{"formula": "organosilicate glass (SiCOH) with 25% of its bridges as Si-CH2-Si (Si32C16O48H32 model)", "case": "reaction Si-O + H2 → Si-H + H-O of one molecule with one Si-O bond, activated complex for one scissile bond of 1.63 Å, chosen for a low-energy TS, Si under attack linked to 3 O and 1 C, leaving-group O linked to 2 Si at 127° to that bond", "xc": "r2SCAN+rVV10", "remark": "the glass is a bond-switching model; the highest of 2 saddles", "net Bader charge of the silicon atom under attack [e]": 3.08, "net atomic charge of the leaving O from Bader analysis [e]": -1.55, "AIM charge on the attacking hydrogen atom from the reactant molecule [e]": -0.62, "Bader charge of the transferred hydrogen [e]": 0.59}
{"formula": "amorphous HfSiO4", "case": "reaction Si-O + H2O → Si-OH + H-O of one molecule with one Si-O bond, at one 1.62 Å bond picked as typical, with the attacked Si bonded to 4 O, and the leaving O to 2 Si at an angle of 133° to the bond, before the molecule comes", "xc": "r2SCAN+rVV10", "remark": "a learned potential made the glass", "net Bader charge of the silicon atom under attack [e]": 3.25, "net atomic charge of the leaving O from Bader analysis [e]": -1.62}
{"formula": "non-crystalline SiOCN with 11 atom % H (represented by Si40O40N18C10H14)", "case": "reaction Si-C + NH3 → Si-NH2 + H-C of one molecule with one Si-C bond, single representative site before gas exposure, Si-C length 1.84 Å, attacked Si coordination 1 O + 3 C, leaving C coordination 2 H + 2 Si, angles at C of 105, 109 and 114 deg to the bond", "xc": "r2SCAN+rVV10", "remark": "the glass is a bond-switching model", "net Bader charge of the silicon atom under attack [e]": 2.88, "net atomic charge of the leaving C from Bader analysis [e]": -1.48}
{"formula": "densified amorphous SiO2", "case": "reaction Si-O + HF → Si-F + H-O of one molecule with one Si-O bond, at one 1.65 Å bond picked for a low transition state, with the attacked Si bonded to 4 O, and the leaving O to 2 Si at an angle of 123° to the bond, in the product", "xc": "r2SCAN+rVV10", "remark": "the glass is a bond-switching model", "net Bader charge of the silicon atom under attack [e]": 3.28, "net atomic charge of the leaving O from Bader analysis [e]": -1.46, "AIM charge on the fluorine atom from the reactant molecule [e]": -0.86, "Bader charge of the transferred hydrogen [e]": 0.66}
{"formula": "a-SiOₓ (x = 1.75, Si40O70 model)", "case": "reaction Si-O + NH3 → Si-NH2 + H-O of one molecule with one Si-O bond, one typical site, d(Si–O) = 1.61 Å, ∠Si–O–Si = 142°, attacked Si coordination 4 O, leaving O coordination 2 Si, molecule not yet present", "xc": "r2SCAN+rVV10", "remark": "the glass is a bond-switching model", "net Bader charge of the silicon atom under attack [e]": 3.26, "net atomic charge of the leaving O from Bader analysis [e]": -1.64}
{"formula": "amorphous hydrogenated silicon carbide (a-SiC:H) containing 42 at.% hydrogen (Si40C44H60 model)", "case": "reaction Si-C + H2O → Si-OH + H-C of one molecule with one Si-C bond, at one 1.9 Å bond picked for a low transition state, with the attacked Si bonded to 4 C, and the leaving C to 4 Si at angles of 86°, 121° and 122° to the bond, with the molecule beside it, before it reacts", "xc": "r2SCAN+rVV10", "remark": "the glass is a bond-switching model", "net Bader charge of the silicon atom under attack [e]": 2.72, "net atomic charge of the leaving C from Bader analysis [e]": -2.68, "AIM charge on the oxygen atom from the reactant molecule [e]": -1.25, "Bader charge of the transferred hydrogen [e]": 0.59}
{"formula": "F-doped silicon oxide (SiOF) with 7 at.% F (amorphous Si36F8O68 model)", "case": "reaction Si-F + NH3 → Si-NH2 + HF of one molecule with one Si-F bond, at one 1.58 Å bond picked as typical, with the attacked Si bonded to F at 1.58, O at 1.61, O at 1.61 and O at 1.61 Å, and the leaving F to 1 Si, in the product", "xc": "r2SCAN+rVV10", "remark": "the glass is a bond-switching model", "net Bader charge of the silicon atom under attack [e]": 3.24, "AIM charge on the nitrogen atom from the reactant molecule [e]": -1.66}
{"formula": "BPSG (Si28B6P4O75 model, Si:B:P = 14:3:2)", "case": "reaction Si-O + NH3 → Si-NH2 + H-O of one molecule with one Si-O bond, one typical site, d(Si–O) = 1.64 Å, ∠Si–O–Si = 128°, attacked Si coordination 4 O, leaving O coordination 2 Si, molecule not yet present", "xc": "r2SCAN+rVV10", "remark": "the glass is a bond-switching model", "net Bader charge of the silicon atom under attack [e]": 3.28, "net atomic charge of the leaving O from Bader analysis [e]": -1.63}
{"formula": "porous organosilicate glass (SiCOH) with two methyl groups to three Si (modelled as Si27C18O45H54)", "case": "reaction Si-O + H2 → Si-H + H-O of one molecule with one Si-O bond, at one 1.61 Å bond picked as typical, with the attacked Si bonded to 4 O, and the leaving O to 2 Si at an angle of 143° to the bond, before the molecule comes", "xc": "r2SCAN+rVV10", "remark": "the glass is a bond-switching model", "net Bader charge of the silicon atom under attack [e]": 3.27, "net atomic charge of the leaving O from Bader analysis [e]": -1.64}
{"formula": "Si36N22C28H54 model of a-SiCN:H at 39 at% H", "case": "reaction Si-C + CH3OH → Si-OCH3 + H-C of one molecule with one Si-C bond, at one 1.89 Å bond picked for a low product, with the attacked Si bonded to 1 H, 1 N and 2 C, and the leaving C to 1 H and 3 Si at angles of 90°, 110° and 146° to the bond, at the transition state", "xc": "r2SCAN+rVV10", "remark": "the glass is a bond-switching model", "net Bader charge of the silicon atom under attack [e]": 2.83, "net atomic charge of the leaving C from Bader analysis [e]": -1.91, "AIM charge on the oxygen atom from the reactant molecule [e]": -1.28, "Bader charge of the transferred hydrogen [e]": 0.42}
{"formula": "amorphous hydrogenated silicon-rich nitride (SiN:H) with 13 atomic percent hydrogen (simulation cell Si52N56H16)", "case": "reaction Si-Si + HF → Si-F + H-Si of one molecule with one Si-Si bond, at one 2.33 Å bond picked as typical, with the attacked Si bonded to 3 N and 1 Si, and the leaving Si to 2 N and 2 Si at angles of 102°, 111° and 134° to the bond, before the molecule comes", "xc": "r2SCAN+rVV10", "remark": "the glass is a bond-switching model", "net Bader charge of the silicon atom under attack [e]": 2.49, "net atomic charge of the leaving Si from Bader analysis [e]": 1.45}
{"formula": "amorphous phase of Si4O5N2", "case": "reaction Si-O + HF → Si-F + H-O of one molecule with one Si-O bond, at one 1.64 Å bond picked for a low transition state, with the attacked Si bonded to 3 O and 1 N, and the leaving O to 2 Si at an angle of 94° to the bond, before the molecule comes", "xc": "r2SCAN+rVV10", "remark": "a learned potential made the glass", "net Bader charge of the silicon atom under attack [e]": 3.21, "net atomic charge of the leaving O from Bader analysis [e]": -1.61}
{"formula": "amorphous phase of Si3N4", "case": "reaction Si-N + H2 → Si-H + H-N of one molecule with one Si-N bond, at one 1.66 Å bond picked for a low transition state and for a low product, with the attacked Si bonded to 4 N, and the leaving N to 2 Si at an angle of 113° to the bond, before the molecule comes", "xc": "r2SCAN+rVV10", "remark": "a learned potential made the glass", "net Bader charge of the silicon atom under attack [e]": 3.06, "net atomic charge of the leaving N from Bader analysis [e]": -2.21}
{"formula": "amorphous Si44N62H26 (a model of SiN:H at 20 at.% H concentration)", "case": "reaction Si-H + HBr → Si-Br + H2 of one molecule with one Si-H bond, at one 1.48 Å bond picked as typical, with the attacked Si bonded to 2 H and 2 N, and the leaving H to 1 Si, at the transition state", "xc": "r2SCAN+rVV10", "remark": "the glass is a bond-switching model; other bonds change too", "net Bader charge of the silicon atom under attack [e]": 2.88, "net atomic charge of the leaving H from Bader analysis [e]": -0.34, "AIM charge on the bromine atom from the reactant molecule [e]": -0.57, "Bader charge of the transferred hydrogen [e]": 0.20}
{"formula": "Si46N32C26H28 model of a-SiCN:H at 21 at% H", "case": "reaction Si-N + HF → Si-F + H-N of one molecule with one Si-N bond, at one 1.79 Å bond picked for a low product, with the attacked Si bonded to 1 H and 3 N, and the leaving N to 3 Si at angles of 89° and 120° to the bond, before the molecule comes", "xc": "r2SCAN+rVV10", "remark": "the glass is a bond-switching model", "net Bader charge of the silicon atom under attack [e]": 2.97, "net atomic charge of the leaving N from Bader analysis [e]": -2.31}
{"formula": "H12Si108 model of a-Si:H with 10% H", "case": "reaction Si-H + H2 → Si-H + H2 of one molecule with one Si-H bond, at one 1.5 Å bond picked for a low transition state, with the attacked Si bonded to 1 H and 3 Si, and the leaving H to 1 Si, at the transition state", "xc": "r2SCAN+rVV10", "remark": "a learned potential made the glass; other bonds change too; the highest of 2 saddles; a higher saddle may lie on the way", "net Bader charge of the silicon atom under attack [e]": -0.21, "net atomic charge of the leaving H from Bader analysis [e]": -0.29, "AIM charge on the attacking hydrogen atom from the reactant molecule [e]": -0.61, "Bader charge of the transferred hydrogen [e]": 0.13}
{"formula": "amorphous phase of Zn2SiO4", "case": "reaction Si-O + HF → Si-F + H-O of one molecule with one Si-O bond, at one 1.6 Å bond picked for a low transition state, with the attacked Si bonded to 4 O, and the leaving O to 1 Si and 1 Zn at an angle of 109° to the bond, in the product", "xc": "r2SCAN+rVV10", "remark": "a learned potential made the glass; other bonds change too", "net Bader charge of the silicon atom under attack [e]": 3.25, "net atomic charge of the leaving O from Bader analysis [e]": -1.29, "AIM charge on the fluorine atom from the reactant molecule [e]": -0.87, "Bader charge of the transferred hydrogen [e]": 0.64}
{"formula": "OSG network (SiCOH) of composition Si22C22O33H66 with as many CH3 groups as silicon atoms", "case": "reaction Si-O + NH3 → Si-NH2 + H-O of one molecule with one Si-O bond, initial state with the molecule beside one typical 1.63 Å bond, which joins the target Si (neighbors: 3 O, 1 C) to the leaving O (neighbors: 2 Si, bond angle 148°)", "xc": "r2SCAN+rVV10", "remark": "the glass is a bond-switching model", "net Bader charge of the silicon atom under attack [e]": 3.15, "net atomic charge of the leaving O from Bader analysis [e]": -1.65, "AIM charge on the nitrogen atom from the reactant molecule [e]": -1.19, "Bader charge of the transferred hydrogen [e]": 0.42}
{"formula": "amorphous phase of Si2N2O", "case": "reaction Si-O + NH3 → Si-NH2 + H-O of one molecule with one Si-O bond, molecular precursor state at one scissile bond of 1.63 Å, chosen for a low-energy TS, Si to be attacked linked to 3 O and 1 N, leaving-group O linked to 2 Si at 120° to that bond", "xc": "r2SCAN+rVV10", "remark": "a learned potential made the glass", "net Bader charge of the silicon atom under attack [e]": 3.20, "net atomic charge of the leaving O from Bader analysis [e]": -1.64, "AIM charge on the nitrogen atom from the reactant molecule [e]": -1.41, "Bader charge of the transferred hydrogen [e]": 0.49}
{"formula": "amorphous Si36O75H6 cell representing SiO2 with one OH per six silicon atoms", "case": "reaction Si-OH + NH3 → Si-NH2 + H2O of one molecule with one Si-OH bond, at one 1.61 Å bond picked for a low transition state, with the attacked Si bonded to 4 O, and the leaving O to 1 H and 1 Si at an angle of 125° to the bond, at the transition state", "xc": "r2SCAN+rVV10", "remark": "the glass is a bond-switching model", "net Bader charge of the silicon atom under attack [e]": 3.23, "net atomic charge of the leaving O from Bader analysis [e]": -1.33, "AIM charge on the nitrogen atom from the reactant molecule [e]": -1.50, "Bader charge of the transferred hydrogen [e]": 0.53}
{"formula": "non-crystalline SiBCN with 8 atom % H (represented by Si28B24N54C8H10)", "case": "reaction Si-N + H2 → Si-H + H-N of one molecule with one Si-N bond, at one 1.97 Å bond picked for a low transition state, with the attacked Si bonded to 4 N, and the leaving N to 1 B and 3 Si at angles of 82°, 106° and 126° to the bond, with the molecule beside it, before it reacts", "xc": "r2SCAN+rVV10", "remark": "the glass is a bond-switching model", "net Bader charge of the silicon atom under attack [e]": 3.05, "net atomic charge of the leaving N from Bader analysis [e]": -2.27, "AIM charge on the attacking hydrogen atom from the reactant molecule [e]": 0.04, "Bader charge of the transferred hydrogen [e]": -0.05}
{"formula": "P-doped silica glass (PSG, atomic P/Si = 1/8, Si32P4O74 supercell)", "case": "reaction Si-O + HCl → Si-Cl + H-O of one molecule with one Si-O bond, pre-reaction complex at a representative 1.62 Å Si–O bond, attacked Si coordinated by 4 O, leaving O by 2 Si at 141° to that bond", "xc": "r2SCAN+rVV10", "remark": "the glass is a bond-switching model", "net Bader charge of the silicon atom under attack [e]": 3.27, "net atomic charge of the leaving O from Bader analysis [e]": -1.63, "AIM charge on the chlorine atom from the reactant molecule [e]": -0.49, "Bader charge of the transferred hydrogen [e]": 0.45}
{"formula": "a-SiOₓ (x = 1.5, Si44O66 model)", "case": "reaction Si-O + H2O → Si-OH + H-O of one molecule with one Si-O bond, at one 1.64 Å bond picked for a low transition state, with the attacked Si bonded to 3 O and 1 Si, and the leaving O to 2 Si at an angle of 141° to the bond, in the product", "xc": "r2SCAN+rVV10", "remark": "the glass is a bond-switching model", "net Bader charge of the silicon atom under attack [e]": 2.38, "net atomic charge of the leaving O from Bader analysis [e]": -1.49, "AIM charge on the oxygen atom from the reactant molecule [e]": -1.47, "Bader charge of the transferred hydrogen [e]": 0.67}
{"formula": "amorphous phase of MgSiO3", "case": "reaction Si-O + NH3 → Si-NH2 + H-O of one molecule with one Si-O bond, post-reaction structure for a 1.63 Å scissile bond chosen as representative, where the attacked silicon had 4 O ligands and the leaving oxygen bound 2 Si at 125° to the bond", "xc": "r2SCAN+rVV10", "remark": "a learned potential made the glass; other bonds change too", "net Bader charge of the silicon atom under attack [e]": 3.20, "net atomic charge of the leaving O from Bader analysis [e]": -1.48, "AIM charge on the nitrogen atom from the reactant molecule [e]": -1.68, "Bader charge of the transferred hydrogen [e]": 0.65}